Calculated properties

## Mg segregated at the Σ9 (221)[11̄0] symmetric tilt grain boundary in fcc Cu, substitutional at a Cu site 1.6 Å from the GB plane, one solute per 0.77 nm²
r²SCAN results
remark: this method missed its lab check
segregation energy from a substitutional site in bulk Cu (negative if bound): -0.17 eV